{"compound": "Rh₅AgIn₄", "space_group": "P4/m", "method": "r2SCAN meta-GGA", "enthalpy of formation [eV atom⁻¹]": -0.4}
{"compound": "SrZnOTe", "space_group": "P63mc", "method": "r2SCAN meta-GGA", "enthalpy of formation [eV atom⁻¹]": -1.8}
{"compound": "K₂Ti₄O₉", "space_group": "C2/c", "method": "r2SCAN+U", "enthalpy of formation [eV atom⁻¹]": -3.1}
{"compound": "InSn", "space_group": "I4₁md", "method": "DFT (PBEsol)", "enthalpy of formation [eV atom⁻¹]": 0.0}
{"compound": "Hf₂PbC", "space_group": "R-3m", "method": "r2SCAN meta-GGA", "enthalpy of formation [eV atom⁻¹]": -0.7}
{"compound": "YZr₂B₆", "space_group": "P6/mmm", "method": "r2SCAN meta-GGA", "enthalpy of formation [eV atom⁻¹]": -0.9}
{"compound": "Be3Si4CN6", "space_group": "R3", "method": "r2SCAN meta-GGA", "enthalpy of formation [eV atom⁻¹]": -1.2}
{"compound": "ZnMoO₄", "space_group": "P2/c", "method": "HSE06 hybrid DFT", "enthalpy of formation [eV atom⁻¹]": -1.8, "measured": "ZnMoO4 (P-1): formation enthalpy -1139.7 kJ/mol, or -1.9687 eV/atom"}
{"compound": "Ca₂In₄As₃P", "space_group": "P3m1", "method": "r2SCAN+rVV10", "enthalpy of formation [eV atom⁻¹]": -0.8}
{"compound": "BaY2(O2)F6", "space_group": "C2/m", "method": "r2SCAN+rVV10", "enthalpy of formation [eV atom⁻¹]": -3.9}
{"compound": "Ag₂CuO₄", "space_group": "P-1", "method": "r2SCAN+U", "enthalpy of formation [eV atom⁻¹]": -0.3}
{"compound": "NaNbO₃", "space_group": "Pc", "method": "DFT (PBEsol)", "enthalpy of formation [eV atom⁻¹]": -2.6, "measured": "NaNbO3 (Pbcm): formation enthalpy -1315.9 kJ/mol (298 K)"}